* Nb3MoS8 [Pmm2, orthorhombic], +2% strain applied along the [001] axis: LDA+SOC (remark: doubtful) density of electronic states g(E) within roughly 0.4 eV on either side of the Fermi level 0.574 states/eV per atom
* platinum: LDA (remark: doubtful) density of electronic states g(E) within roughly 0.4 eV on either side of the Fermi level 1.454 states/eV per atom
* ZrTi3Si4 [Cc], +0.75% biaxial strain in the (001) plane: GGA-PBEsol density of electronic states g(E) within roughly 0.4 eV on either side of the Fermi level 0.419 states/eV per atom
* TaHf2C2Si [P3m1]: LDA density of electronic states g(E) within roughly 0.4 eV on either side of the Fermi level 0.319 states/eV per atom
* Ti6TaVC4 [Cm]: GGA-PBEsol density of electronic states g(E) within roughly 0.4 eV on either side of the Fermi level 0.649 states/eV per atom
* TiSn3S8 [Cmmm, orthorhombic], pressure: 1.5 GPa: r²SCAN density of electronic states g(E) within roughly 0.4 eV on either side of the Fermi level 0.317 states/eV per atom
* Ta5Ge3 [I4/mcm], +3.6% biaxial strain in the (001) plane, other dimensions held: GGA-PBEsol density of electronic states g(E) within roughly 0.4 eV on either side of the Fermi level 0.413 states/eV per atom, E(ε) − E(0) 60.96 meV/atom, mean biaxial stress (tension positive) 15.21 GPa
* TiTaC2 [P2/m], +1.5% uniaxial strain along [001], other dimensions held: TPSS density of electronic states g(E) within roughly 0.4 eV on either side of the Fermi level 0.293 states/eV per atom
* MnFe7B4 [Amm2], at 2.5 GPa: GGA-PBE density of electronic states g(E) within roughly 0.4 eV on either side of the Fermi level 0.869 states/eV per atom, DOS spin polarization near E_F -3.44 %, maximum local spin moment 1.823 Bohr magnetons
* In6SbBi5 [Pmm2, orthorhombic], (001) biaxial strain, ε = +2%: WC (remark: doubtful) density of electronic states g(E) within roughly 0.4 eV on either side of the Fermi level 0.344 states/eV per atom
* Pd8Ge3Si [P-6m2], on the lattice of Ni8Ge3Si: LDA density of electronic states g(E) within roughly 0.4 eV on either side of the Fermi level 0.321 states/eV per atom
* V4S7Se [R3m], on the lattice of Hf4S7Se: GGA-PBE density of electronic states g(E) within roughly 0.4 eV on either side of the Fermi level 0.679 states/eV per atom, DOS spin polarization near E_F 75.24 %, maximum local spin moment 1.198 Bohr magnetons